Simulation summary

GGA-PBEsol predicts that orthorhombic BaPd (Cmcm, no. 63) (r2SCAN cell and atomic positions, with b > c > a) has a ρλ along the a axis at constant λ of 111 ×10⁻¹⁶ Ω m², a b-axis ρ₀λ figure of merit in the constant-mean-free-path approximation of 101 ×10⁻¹⁶ Ω m², a resistivity–mean free path product for transport along c, constant-λ approximation of 47.5 ×10⁻¹⁶ Ω m² and a ρλ (constant λ, from direction-averaged σ) of 75.1 ×10⁻¹⁶ Ω m².
r2SCAN+rVV10 gives the reaction O-H* + ZrCl4 → O-ZrCl3* + HCl (first ligand exchange) on α-cristobalite SiO<sub>2</sub>(101) with single silanols (one OH per surface Si) at 4.9 per nm² (1.63 nm² simulation cell) a d(Zr-O) of the new bond, product of 1.96 Å.
ωB97M-V/SMD//B3LYP-D4 predicts that the aqueous cleavage of the Ti-N bond of Ti(NH2)3-NHTi(NH2)3 (a cluster model of a nitrogen-rich nitride of Ti) by water (hydrolysis in pure H₂O, 3 explicit waters in addition to the reactants) (remark: this method missed its lab check; the change with temperature is unreliable; the metal has fewer neighbors than in many solids, so may react far more easily than its film; the metal may hold too few waters; ωB97M-V's barriers on metals are below measured ones; forms with a further bridge, which can be much lower, were left out) has a ΔG‡ at 80 °C (maximum rise in G from the reactants or any prior minimum) of 33.3 kJ mol⁻¹, a log₁₀(k<sub>TST</sub>/s⁻¹) per bond (pure H₂O, 80 °C) of 7.9, a ΔG‡ at 160 °C (maximum rise in G from the reactants or any prior minimum) of 34.0 kJ mol⁻¹ and a log₁₀(k<sub>TST</sub>/s⁻¹) per bond (pure H₂O, 160 °C) of 8.9.
rev-vdW-DF2 predicts that adsorbed SiH(CH<sub>3</sub>)<sub>2</sub> on Co(0001) has a q<sub>ads</sub> (Bader) of 0.11 e, a work function change upon adsorption at one adsorbate per 0.85 nm² of -0.66 eV and a maximum harmonic vibrational wavenumber of the adsorbate of 3001 cm^-1.
r2SCAN+rVV10 predicts that one Cu atom on free-standing pristine graphene, at 6% biaxial tension (where it lands) has a Q<sub>B</sub>(Cu) of 0.21 e and a d<sub>min</sub>(Cu–C) of 2.08 Å.
ωB97M-V/SMD//B3LYP-D4 with no outer waters gives [Ni(C<sub>4</sub>H<sub>4</sub>O<sub>5</sub>)(H<sub>2</sub>O)<sub>5</sub>] in aqueous solution (octahedral, triplet, ligand bound by 1 carboxyl O, protonated at alcohol O; ligand, in any protonation state: L-malate) a q<sub>IAO</sub>(Ni) of 1.39 e, an intrinsic atomic orbital charge on the L-malate ligand of -1.60 e, an average intrinsic atomic orbital (IAO) charge per coordinated water molecule of 0.04 e, an intrinsic atomic orbital (IAO) charge of the most positive hydrogen of 0.433 e and an electron spin population at the nickel centre of 1.78.
ωB97M-V//ωB97X-D3(BJ) gives the gas-phase dissociation PI2⁺ → PI + I⁺ (remark: not checked against measurements) an energy of dissociation at 0 K of 4.17 eV.
CCSD(T)//PBE0-D3(BJ) predicts that the gas-phase reaction LaBr2 → LaBr + Br (remark: not checked against measurements; a ground state's spin is unsure) has a bond dissociation enthalpy at 298 K of 427.5 kJ mol⁻¹.
B3LYP-D4/C-PCM predicts that the first transition state in the aqueous cleavage of the Si-C bond of SiF3-CH3 (a cluster model of a low-k organosilicate) by F⁻ (3 further explicit waters, etchant at 1 mol/L, associative path; at this point: Si-F forms and Si-O forms) has a d(Si–C) for the bond to the leaving group of 1.851 Å and a magnitude of the imaginary wavenumber of 86 cm^-1.
r2SCAN meta-GGA predicts that In on Ni's site in NiSi (Pnma) (remark: not checked against measurements) has an E<sub>sol</sub>(In), μ_In = E<sub>bulk</sub>(In), μ_Ni = E<sub>bulk</sub>(Ni) of 4.04 eV.
optB88-vdW//rev-vdW-DF2 predicts that the loss of one F atom from adsorbed SiHF to the W(110) surface, leaving SiH* and F* (remark: not checked against measurements) has a reaction energy relative to isolated adsorbed species, without coadsorbate interactions of 0.15 eV.
r2SCAN+rVV10 predicts that an extra Sn atom on the surface of free-standing puckered monolayer SnSe (remark: such values missed their lab check) has a (+2/+1) defect level above the top of the valence band of 0.45 eV, a (+2/+1) defect level below the bottom of the conduction band of 0.94 eV, a position of the +2/+1 defect transition level relative to E<sub>vac</sub> of -4.20 eV, a (+1/0) defect level above the top of the valence band of 0.59 eV, a (+1/0) defect level below the bottom of the conduction band of 0.80 eV and a position of the +1/0 defect transition level relative to E<sub>vac</sub> of -4.06 eV.
RPBE//r2SCAN+rVV10 gives the reaction O-H* + ZrCp(NMe2)3 → O-Zr(C5H5)(NMe2)2* + HNMe2 (first ligand exchange) on hydroxylated monoclinic-phase ZrO<sub>2</sub> (-111), bridging OH site density 4.5 per nm² (1.33 nm² simulation cell) (remark: r2SCAN+rVV10 missed its lab check on barriers; the saddle covers only part of the step; the saddle may be that of another motion) an energy barrier measured from an intermediate of 0.29 eV, a transition-state energy relative to the separated reactants of 0.74 eV, a reverse barrier from the adsorbed products of 0.11 eV and an overall energy barrier including desorption (largest rise from any state to a later one) of 1.26 eV.
HSE06 hybrid DFT predicts that wurtzite ZnO co-doped with Na (25% of cation sites) and Ga (25% of cation sites) (σ = 0, single SQS configuration, Zn<sub>24</sub>Na<sub>12</sub>Ga<sub>12</sub>O<sub>48</sub>) (remark: this method missed its lab check) has a calculated bandgap (counting any defect levels) of 1.60 eV.
LAK on r2SCAN geometries gives an In atom (bonded to 6 O; to 5 O without the defect; 2.94 Å from the defect) at an O vacancy holding two H (charge +2; as one H on metal and a hydroxyl; the missing O was bonded to 3 In; nearest metals In at 2.0 Å, In at 2.3 Å, In at 2.6 Å, In at 2.9 Å and In at 3.3 Å) in a-In–Ga–Zn–O with cation ratio In:Ga:Zn = 5:1:6 (remark: such values missed their lab check, which had only other elements; a learned potential made the glass) a ¹¹⁵In quadrupolar coupling constant C_Q of -194 MHz.
HSE06 on r2SCAN geometries gives an O atom (bonded to 3 Ga; 2.45 Å from the defect) at interstitial H (charge +1; as a hydroxyl; nearest metals Ga at 2.4 Å, Ga at 2.7 Å, In at 2.7 Å, Zn at 2.8 Å and Ga at 2.9 Å) in amorphous In-Ga-Zn oxide (In:Ga:Zn = 2:3:1) (remark: such values missed their lab check; a learned potential made the glass) an oxygen-17 quadrupolar coupling C_Q of 5.49 MHz.